Simulation summary

formula	case	method	remark	result
amorphous ternary oxide containing indium and gallium in a mole ratio of 2 to 1	In atom (bonded to 5 O; to 6 O without the defect; 2.28 Å from the defect) at an O vacancy (charge 0; the missing O was bonded to 3 In; nearest metals In at 1.6 Å, In at 1.9 Å, In at 2.3 Å, In at 3.3 Å and In at 3.5 Å)	HSE06 on r2SCAN geometries	such values missed their lab check, which had only other elements; a learned potential made the glass	quadrupole coupling C_Q of ¹¹⁵In -109 MHz
amorphous ternary oxide containing indium and gallium in a mole ratio of 3 to 1	In atom (bonded to 5 O at 2.07 to 2.19 Å), undefected host, quenched structure no. 7	r2SCAN with semicore states	such values missed their lab check, which had only other elements; a learned potential made the glass	quadrupole coupling C_Q of ¹¹⁵In 384 MHz
amorphous In-Ga-Zn-O (In:Ga:Zn = 2:3:1)	In atom (bonded to 5 O at 1.98 to 2.47 Å), undefected host, quenched structure no. 6	r2SCAN with semicore states	such values missed their lab check, which had only other elements; a learned potential made the glass	quadrupole coupling C_Q of ¹¹⁵In -433 MHz
amorphous In-Ga-Zn-O (In:Ga:Zn = 3:1:1)	In atom (bonded to 6 O; 2.81 Å from the defect) at interstitial H (charge -1; as a hydroxyl; nearest metals In at 2.3 Å, Zn at 2.3 Å, Zn at 2.6 Å, In at 2.7 Å and In at 2.8 Å)	HSE06 on r2SCAN geometries	such values missed their lab check, which had only other elements; a learned potential made the glass; it may ionize in a larger cell; metals trap two of the electrons, and in HSE06 such forms are almost never as stable as charge +1	quadrupole coupling C_Q of ¹¹⁵In 173 MHz
amorphous In-Zn oxide (In:Zn = 5:1)	In atom (with a share of the trapped electrons; neighbours O at 2.17, 2.25, 2.30, 2.32 and 2.45 Å; nearest metal Zn at 2.79 Å; 3.53 Å from the defect) at interstitial H (charge -1; as a hydroxyl; nearest metals Zn at 2.4 Å, In at 2.6 Å, In at 2.6 Å, In at 2.7 Å and In at 2.9 Å)	LAK on r2SCAN geometries	such values missed their lab check, which had only other elements; a learned potential made the glass; metals trap two of the electrons, and in HSE06 such forms are almost never as stable as charge +1; includes a lasting rearrangement of the glass	quadrupole coupling C_Q of ¹¹⁵In -314 MHz; field-gradient asymmetry η 0.04
amorphous In-Ga-Zn oxide (In:Ga:Zn = 3:2:1)	In atom (bonded to 6 O at 2.11 to 2.59 Å), defect-free, quenched sample 6	LAK on r2SCAN geometries	such values missed their lab check, which had only other elements; a learned potential made the glass	quadrupole coupling C_Q of ¹¹⁵In 177 MHz
amorphous ternary oxide containing indium and zinc in a mole ratio of 1 to 1	In atom (bonded to 5 O; 2.67 Å from the defect) at an O vacancy (charge +2; the missing O was bonded to 2 In and 2 Zn; nearest metals In at 2.4 Å, In at 2.7 Å, Zn at 2.7 Å, Zn at 2.7 Å and Zn at 2.7 Å)	r2SCAN	such values missed their lab check, which had only other elements; a learned potential made the glass	quadrupole coupling C_Q of ¹¹⁵In -214 MHz; field-gradient asymmetry η 0.41
amorphous In-Ga-Zn-O (In:Ga:Zn = 10:1:1)	In atom (bonded to 5 O; 3.94 Å from the defect) at an O vacancy holding one H (charge +1; as H on metal; the missing O was bonded to 3 In and 1 Zn; nearest metals In at 2.2 Å, In at 2.3 Å, Zn at 2.7 Å, In at 2.7 Å and Zn at 3.6 Å)	r2SCAN	such values missed their lab check, which had only other elements; a learned potential made the glass	quadrupole coupling C_Q of ¹¹⁵In 180 MHz; field-gradient asymmetry η 0.61
amorphous In-Ga oxide (In:Ga = 1:5)	In atom (with a share of the trapped electrons; neighbours O at 2.09, 2.18, 2.23 and 2.42 Å; nearest metal Ga at 2.58 Å; 3.24 Å from the defect) at an O vacancy holding one H (charge -1; as H on metal; the missing O was bonded to 3 Ga; nearest metals Ga at 1.7 Å, Ga at 1.8 Å, Ga at 2.2 Å, In at 3.2 Å and Ga at 3.4 Å)	LAK on r2SCAN geometries	such values missed their lab check, which had only other elements; a learned potential made the glass; metals trap two of the electrons, and in HSE06 such forms are almost never as stable as charge +1	quadrupole coupling C_Q of ¹¹⁵In -331 MHz; field-gradient asymmetry η 0.67
amorphous In-Ga-Zn oxide (In:Ga:Zn = 2:1:3)	In atom (bonded to 6 O at 2.05 to 2.37 Å), defect-free, quenched sample 6	r2SCAN with semicore states	such values missed their lab check, which had only other elements; a learned potential made the glass	quadrupole coupling C_Q of ¹¹⁵In 286 MHz
amorphous In-Ga-Zn-O (In:Ga:Zn = 2:1:1)	In atom (bonded to 6 O; 3.93 Å from the defect) at an O vacancy (charge +2; the missing O was bonded to 2 In and 1 Ga; nearest metals In at 2.0 Å, In at 2.3 Å, Ga at 2.5 Å, In at 3.1 Å and In at 3.4 Å)	LAK on r2SCAN geometries	such values missed their lab check, which had only other elements; a learned potential made the glass; includes a lasting rearrangement of the glass	quadrupole coupling C_Q of ¹¹⁵In -155 MHz
amorphous ternary oxide containing indium and zinc in a mole ratio of 2 to 1	In atom (bonded to 5 O at 2.06 to 2.34 Å), undefected host, quenched structure no. 3	r2SCAN with semicore states	such values missed their lab check, which had only other elements; a learned potential made the glass	quadrupole coupling C_Q of ¹¹⁵In -259 MHz
amorphous In-Ga-Zn-O (In:Ga:Zn = 2:1:2)	In atom (bonded to 5 O; 3.28 Å from the defect) at interstitial H (charge +1; as a hydroxyl; nearest metals In at 2.6 Å, Zn at 2.7 Å, In at 2.7 Å, Ga at 2.7 Å and In at 3.0 Å)	HSE06 on r2SCAN geometries	such values missed their lab check, which had only other elements; a learned potential made the glass	quadrupole coupling C_Q of ¹¹⁵In -177 MHz
amorphous-phase In2O3	In atom (bonded to 6 O; 3.48 Å from the defect) at interstitial H (charge -1; as H on metal; nearest metals In at 1.8 Å, In at 2.0 Å, In at 3.1 Å, In at 3.2 Å and In at 3.2 Å)	HSE06 on r2SCAN geometries	such values missed their lab check, which had only other elements; a learned potential made the glass; usually not the lowest form at this charge	quadrupole coupling C_Q of ¹¹⁵In 172 MHz
amorphous ternary oxide containing indium and zinc in a mole ratio of 1 to 3	In atom (bonded to 5 O; 3.84 Å from the defect) at interstitial H (charge +1; as a hydroxyl; nearest metals Zn at 2.4 Å, In at 2.5 Å, Zn at 2.5 Å, In at 2.6 Å and Zn at 3.0 Å)	HSE06 on r2SCAN geometries	such values missed their lab check, which had only other elements; a learned potential made the glass	quadrupole coupling C_Q of ¹¹⁵In -247 MHz
amorphous ternary oxide containing indium and gallium in a mole ratio of 1 to 2	In atom (bonded to 6 O; 3.21 Å from the defect) at interstitial H (charge -1; as a hydroxyl; nearest metals Ga at 2.4 Å, Ga at 2.5 Å, Ga at 2.8 Å, In at 2.9 Å and In at 3.2 Å)	LAK on r2SCAN geometries	such values missed their lab check, which had only other elements; a learned potential made the glass; metals trap two of the electrons, and in HSE06 such forms are almost never as stable as charge +1; includes a lasting rearrangement of the glass	quadrupole coupling C_Q of ¹¹⁵In 240 MHz